Calculated properties

elementary step Al(CH3)3(ads) + ZrI4(ads) → Al(CH3)3I(ads) + ZrI3(ads) on Al-terminated D0_23 ZrAl3(110) by harmonic transition-state theory on r2SCAN+rVV10//rev-vdW-DF2 (remark: the same calculation in rev-vdW-DF2 missed its lab check on barriers; close to its periodic image, so may depend on the cell's size; the path's real top is probably higher; only an estimate, as no saddle converged) -> base-10 logarithm of the per-site forward rate constant in s⁻¹ at 200 °C and unit coverages -8.3, base-10 logarithm of the per-site forward rate constant in s⁻¹ at 300 °C and unit coverages -4.9, base-10 logarithm of the per-site forward rate constant in s⁻¹ at 400 °C and unit coverages -2.4
copper thermal ALD on Cu(111), metal precursor [CuI]3, co-reactant SiH(CH3)3, doses: 10 Pa for 2 s then 100 Pa for 10 s, with 5 s purges by a mean-field microkinetic model on r2SCAN+rVV10//rev-vdW-DF2 (worse than guessing on published processes) (remark: this model missed its lab check; growth may be false or begin too cold, as the functionals may put it too far downhill; no growth of Cu, with solid C favoured) -> net Cu GPC at 200 °C 0.035 atoms/nm²
clean MgO(100) surface, ordered monolayer of the sulfonic acid C8H18O3S (R-SO3H → RSO3* + H*, R = octyl, H* on a surface anion), packing density 3.25 molecules/nm², 2 per supercell by BEEF-vdW on rev-vdW-DF2 geometries (remark: not checked against measurements) -> per-molecule reaction energy ΔEr (from the uncoated surface and gaseous reactant, ΔEr < 0 favorable) -2.37 eV
ZrSi2 (zirconium disilicide) in Cmcm, No. 63, silicon-site molybdenum (MoSi), lowest of the nonequivalent sites, elemental-reference or zero-vacancy-energy bounds for the rich limits, equilibrium with other compounds disregarded by optB86b-vdW on r2SCAN geometries (remark: not checked against measurements) -> solution energy of Mo under Zr-rich conditions, relative to bulk Mo 0.91 eV, solution energy of Mo under Si-rich conditions, relative to bulk Mo 1.91 eV
amorphous In-Ga-O with In:Ga = 3:1, In atom (bonded to 5 O at 2.05 to 2.21 Å), undefected host, quenched structure no. 6 by HSE06 on r2SCAN geometries (remark: such values missed their lab check, which had only other elements; a learned potential made the glass) -> indium-115 quadrupolar coupling C_Q 253 MHz
an O vacancy with added H near the interface of amorphous Al2O3 on β-Ga2O3(-201), 6.0 Å into the β-Ga2O3 from interface 1 by TASK (remark: one site in one model; a metastable level in HSE06; the passivant doesn't stay bonded at the defect; the same calculation in HSE06 missed its lab check) -> (+2/+1) CTL referenced to the VBM of β-Ga2O3 0.27 eV
a shorted capacitor of polar (Pca21) Hf0.5Zr0.5O2 (111) between Ru(0001) electrodes, 6 cation planes thick, ordered alloy, hcp Ru strained to fit the film, abrupt single-domain model, polarization counted from cubic fluorite, with Mg in place of all the outermost cations and 1 O removed for each outermost cation at its top interface, at the bottom electrode by PBEsol on r2SCAN+rVV10 geometries (remark: the same calculation in r2SCAN+rVV10 missed its lab check; includes any change in the interface's bonding) -> electron barrier change ΔΦn upon polarization switching (away from the electrode minus toward it) -0.23 eV
dissociation of adsorbed Si2Cl6 into 2 adsorbed SiCl3 on the Si-terminated NbSi2(10-12) surface precovered with 3.9 Si per nm², lateral cell area: 1.53 nm² by harmonic transition-state theory on rev-vdW-DF2 (remark: this method missed its lab check on clean surfaces' barriers; the surface itself rearranges; the search may have missed a lower arrangement of the layer; DFT didn't follow the whole path) -> log10 of the site-normalized backward rate constant in s⁻¹ at unit coverages, 300 °C -5.1
hydroxylated monoclinic ZrO2(-111), with 4.5 bridging OH per nm², C atom (bonded to O and Ru; one of 3 alike) of intact adsorbed tricarbonyl(1,3-cyclohexadiene)ruthenium, coverage 0.75 per nm² by HSE06 ΔSCF on r2SCAN+rVV10 geometries (remark: its lab check passed, but had no case like this) -> C 1s binding energy (referenced to the vacuum level of the adsorbate-free surface, calibrated to one measured line) 292.93 eV
hydroxylated α-cristobalite SiO2(101) (single silanols, 4.9 OH/nm²), those unreacted O-H bonds that were held in place (1 per cell) around the step O-SiMe3* + BCl3 → O-BCl2* + SiMe3Cl (earlier: SiMe3(NMe2) binds at O-H and loses NMe2 as HNMe2), A_cell = 1.6 nm² by finite-field PBEsol (remark: not checked against measurements; the product may have lower forms; each bond is taken as a local mode) -> total IR intensity of their stretching modes after the reaction step (electric field normal to the surface) 1 km/mol
ZB indium phosphide, magnesium-tin pair (MgIn–SnIn), charge 0, atom: Mg with 4 P at 2.50 to 2.55 Å, part of the defect by r2SCAN -> QTAIM atomic charge of Mg in the ground state 1.55 e
rutile tin dioxide in P42/mnm, No. 136, tin-site manganese (MnSn), charge -1, spin 2, about C2h symmetry, nucleus: Sn with 6 O at 2.04 to 2.08 Å, 3.69 Å from the atom with the most spin, mean of 4 alike by HSE06 (remark: the isotropic part lacks core polarization) -> isotropic ¹¹⁹Sn hyperfine coupling constant A_iso -24.9 MHz, anisotropic ¹¹⁹Sn hyperfine coupling constant b (A∥ = a + 2b) -1.03 MHz
HfO2 (hafnium oxide) in Pca21, No. 29, hafnium-site zirconium (ZrHf), charge -1, spin 1/2, about C1 symmetry, nucleus: O with 3 Hf at 2.03 to 2.16 Å, 3.54 Å from the atom with the most spin by HSE06 (remark: the electron may be partly the host's own) -> ¹⁷O principal hyperfine coupling constant (smallest in magnitude) -17.9 MHz, ¹⁷O principal hyperfine coupling constant (middle by magnitude) -18.0 MHz, largest-magnitude principal value of the ¹⁷O hyperfine tensor -29.3 MHz, core-polarisation term of the isotropic ¹⁷O HFCC 2.61 MHz
the aqueous cleavage of the Si-C bond of Si(OH)3-CH3 (a cluster model of a low-k organosilicate) by HF, 2 further explicit waters, etchant at 1 mol/L, a second alternative to the lowest path found, dissociative path by PBE0-D3(BJ)/SMD//B3LYP-D4 (remark: this method missed its lab check; rough, as a constrained structure stands in for a saddle) -> Gibbs free energy barrier at 25 °C (largest rise from the reactants or any preceding minimum) 177.4 kJ/mol
β-gallium oxide, fluorine-lithium pair (FO–LiGa), charge +1, spin 1, on the Ga site with 4 O at a mean 1.84 Å and the O site with 3 Ga at a mean 1.91 Å, about Cs symmetry, nucleus: Ga with 6 O at 1.93 to 2.07 Å, 2.01 Å from the atom with the most spin, mean of 2 alike by HSE06 -> ∫(ρ↑ − ρ↓) dV over the atom's Voronoi cell -0.006 electrons, integrated s spin density inside the atomic PAW sphere -0.003 electrons, p-projected spin magnetization within the atom's PAW sphere -0.006 electrons
the reaction Ti(C6H6)2* → Ti(cyclo[CCHCHCHCHCH])(C6H6)* + H* on Si-terminated C54-TiSi2(111) precovered with 3.9 N(CH3)2 per nm², 1.82 nm² cell by optB88-vdW//rev-vdW-DF2 (remark: the same calculation in rev-vdW-DF2 missed its lab check on clean surfaces' barriers; the surface itself rearranges; the layer rearranges into a higher form than its reference, and a lower one may exist; the search may have missed a lower arrangement of the layer; it binds differently on the clean surface) -> difference in gas-referenced transition-state energy between the covered and clean surfaces (covered − clean) 1.49 eV
Si–O bond cleavage by HF in the low-k organosilicate cluster model Si(CH3)(OH)2-OSiH3 in aqueous solution, 2 additional explicit water molecules, 1 M etchant, associative mechanism by PBE0-D3(BJ)/SMD//B3LYP-D4 (remark: this method missed its lab check) -> Gibbs free energy barrier at 25 °C (largest rise from the reactants or any preceding minimum) 69.1 kJ/mol, log₁₀(k_TST/s⁻¹) per bond (25 °C, [etchant] = 1 M) 0.7
Ru(0001) with a (2×2) O adlayer at quarter-monolayer coverage in hcp hollows, band of the C-H stretch of CH bonded to two C and Ru (10 modes per cell) at the reacting site after the step RuCp2 → Ru(C5H5)* + C5H5*, A_cell = 1.0 nm² by rev-vdW-DF2 (remark: not checked against measurements; another conformer than in r2SCAN+rVV10; the product may have lower forms) -> IIR per cell (E ⊥ surface) 2.4 km/mol
4H-SiC(0001):H (1 H per top Si), band of the bend of SiH bonded to three C (10 modes per cell) at the reacting site before the step Si-H* + Hf(NMe2)4 → Si-Hf(NMe2)3* + HNMe2, A_cell = 1.0 nm² by PBEsol -> intensity-weighted centroid of the harmonic frequencies 733 1/cm
alpha-quartz GeO2 in P3121, Hf on Ge's site next to N on O's site, in its lowest form at each charge by r2SCAN (remark: the supercell may bias an open shell's anisotropy; not checked against measurements) -> P_min (q = +1, EF at VBM), lowest principal value of the elastic dipole tensor Pij (P > 0 for expansion) -4.2 eV, middle eigenvalue of the elastic dipole tensor, charge state +1, EF at the valence band maximum (positive for lattice expansion) 2.9 eV, largest elastic dipole eigenvalue at charge +1, Fermi energy at the valence-band maximum (positive if the lattice expands) 9.7 eV
amorphous In-Zn-O with In:Zn = 2:1, Zn atom (bonded to 4 O; 3.82 Å from the defect) at an O vacancy holding one H (charge +1; as H on metal; the missing O was bonded to 1 In and 2 Zn; nearest metals Zn at 1.9 Å, In at 1.9 Å, Zn at 2.4 Å, In at 3.4 Å and In at 3.5 Å) by HSE06 on r2SCAN geometries (remark: such values missed their lab check; a learned potential made the glass) -> ⁶⁷Zn C_Q -23.6 MHz
wurtzite GaN in P63mc, Fe on Ga's site next to interstitial Li, charge 0, spin 2, about Cs symmetry, nucleus: Li with 3 N at 1.89 to 1.98 Å, 1 Fe at 2.33 Å and 5 Ga at 2.34 to 2.45 Å, part of the defect, 2.33 Å from the atom with the most spin by HSE06 -> smallest-magnitude principal component of the ⁷Li HFC tensor -2.51 MHz, ⁷Li A-tensor eigenvalue with the second-largest absolute value -2.70 MHz, ⁷Li principal hyperfine coupling constant of largest magnitude 3.55 MHz
V_O defect in the vicinity of the interface between Al2O3 and the As-terminated (001) surface of In0.5Ga0.5As, 3.6 Å into the amorphous Al2O3 from interface 2, the lower As-terminated (001) face of In0.5Ga0.5As against Al2O3, at a site bonded to 3 Al by HSE06 (remark: one site in one model; a metastable level; includes a wider rearrangement of the stack; not converged with the cell's size; this method missed its lab check; includes rebonding) -> mass-weighted displacement ΔQ between charge states +1 and 0 5.7 amu^½ Å
amorphous In-Zn-O with In:Zn = 1:5, Zn atom (bonded to 4 O at 1.93 to 2.09 Å), undefected host, quenched structure no. 4 by r2SCAN (remark: such values missed their lab check; a learned potential made the glass) -> ⁶⁷Zn C_Q -25.2 MHz, quadrupole asymmetry parameter η 0.08